DFT results

At the HSE level, CsRbMgI4 (cesium rubidium magnesium iodide) (No. 107) shows a formation energy from the elements of -1.52 eV atom⁻¹.